Calculated properties

Task: estimate the r2SCAN meta-GGA result for the NiCu₄Ge(001) surface (P2₁/m) (remark: on (001), next to Cu and Ni).
Answer: r2SCAN dissociative adsorption energy of H₂ (adjacent fragments) -0.76 eV

Q: What does r2SCAN meta-GGA give for the Ni₃Ga₄(011̄8) surface (R3̄m) (no spin)?
A: The γ_surf is 1.24 J/m².

Q: What does HSE06 hybrid DFT give for LiAgZnGeS4 (Pc)?
A: The calculated smallest valence-to-conduction band separation at the same k-point is 3.13 eV, the bandgap calculated with spin–orbit coupling (SOC) is 3.13 eV, the crystallographic density D_x is 3.78 g/cm³ and the ΔE vs. competing phases is -5 meV/atom.

Task: estimate the r2SCAN+rVV10 result for the Nb₉Sn₄C₆(0001) surface (R3̄m).
Answer: γ_surf 0.45 J/m²

Task: estimate the r2SCAN meta-GGA result for Ru₃SeS₅ (P2₁).
Answer: formation energy from the elements -0.66 eV atom⁻¹

Q: What does DFT (PBEsol) give for LiTaGa₂ (P4/mmm)?
A: The crystallographic density D_x is 9.28 g/cm³, the ΔE vs. competing phases is 121 meV/atom and the D(E_F) is 0.22 per eV per atom.

Q: What does r2SCAN+rVV10 give for the MgSb₂(103) surface (Immm)?
A: The work function is 4.10 eV.

Q: What does r2SCAN meta-GGA give for IrPt (C2/m) (slab: large)?
A: The DFT-r2SCAN H₂O adsorption energy is -0.59 eV, the DFT-r2SCAN NH₃ adsorption energy is -1.32 eV and the adsorption energy of H₂O relative to that of NH₃ at the r²SCAN level is 0.73 eV.

Q: What does r2SCAN+rVV10 give for the Cs₁₂Ag₅BiCuV₅Te₂₄(001) surface (P1)?
A: The γ_surf is 0.17 J/m².

Q: What does r2SCAN meta-GGA give for Rh₂BiTe (P6̄m2)?
A: The formation energy from the elements is -0.27 eV atom⁻¹.

Task: estimate the HSE06 hybrid DFT result for LiSr2Mg2AlN4 (P21/m).
Answer: calculated smallest valence-to-conduction band separation at the same k-point 3.32 eV

Task: estimate the r2SCAN meta-GGA result for Lu₂YN₃ (Immm).
Answer: shear modulus G 145 GPa and Young's modulus E 342 GPa